- tiemannite (HgSe): PBEsol crystal density 8.05 g/cc, DOS(E$_{F}$) 0.01 per eV per atom [expt.: density = 8.25 g/cm³ (300 K)]
- hollandite-type IrO$_{2}$: r²SCAN crystal density 9.31 g/cc, E$_{compound}$ − E$_{competing}$ phases 151 meV atom⁻¹, cohesive energy E$_{c}$ 5.07 eV/atom, DOS(E$_{F}$) 0.28 per eV per atom [expt.: IrO2 (P42/mnm): density = 11.7 g/cm³; IrO2 (tetragonal, P42/mnm): cohesive energy = 4.6736 eV per atom (0 K)]
- BaLaIn2 [Pmma]: r²SCAN crystal density 6.19 g/cc, cohesive energy E$_{c}$ 3.29 eV/atom, DOS(E$_{F}$) 0.447 per eV per atom
- Li$_{4}$Al$_{4}$Si$_{3}$ [Immm, No. 71]: PBEsol crystal density 2.11 g/cc, DOS(E$_{F}$) 0.32 per eV per atom
- SrCaPd2 [Fm-3m]: r²SCAN crystal density 6.01 g/cc, E$_{compound}$ − E$_{competing}$ phases 70 meV atom⁻¹, cohesive energy E$_{c}$ 3.59 eV/atom, DOS(E$_{F}$) 0.34 per eV per atom
- Ca$_{2}$MgSb$_{2}$ [P$\bar{3}$m1, No. 164]: r2SCAN+rVV10 crystal density 3.81 g/cc, cohesive energy E$_{c}$ 3.22 eV/atom
- LaBiOSe2 [P4/nmm]: rev-vdW-DF2 crystal density 6.92 g/cc, E$_{compound}$ − E$_{competing}$ phases 8 meV atom⁻¹
- MoGa$_{3}$ [I4/mmm, No. 139]: r²SCAN crystal density 8.41 g/cc, E$_{compound}$ − E$_{competing}$ phases 98 meV atom⁻¹, cohesive energy E$_{c}$ 3.62 eV/atom, DOS(E$_{F}$) 0.22 per eV per atom
- KHf$_{2}$N$_{3}$ [I4/mmm, No. 139]: PBE crystal density 7.79 g/cc, E$_{compound}$ − E$_{competing}$ phases -102 meV atom⁻¹, cohesive energy E$_{c}$ 6.26 eV/atom
- Zr$_{3}$Sb [Pm$\bar{3}$n, No. 223]: r2SCAN+rVV10 crystal density 7.50 g/cc, E$_{compound}$ − E$_{competing}$ phases 92 meV atom⁻¹, cohesive energy E$_{c}$ 5.68 eV/atom, DOS(E$_{F}$) 1.28 per eV per atom
- PbGeO3 [Pm-3m]: r²SCAN crystal density 9.54 g/cc [expt.: PbGeO3 (phase not stated): density = 6.54 g/cm³ (single crystal)]
- C11b NbSi$_{2}$: r2SCAN+rVV10 crystal density 5.66 g/cc, E$_{compound}$ − E$_{competing}$ phases 115 meV atom⁻¹, cohesive energy E$_{c}$ 5.92 eV/atom, DOS(E$_{F}$) 0.28 per eV per atom [expt.: NbSi2 (hexagonal, P6222): density = 5.6 g/cm³]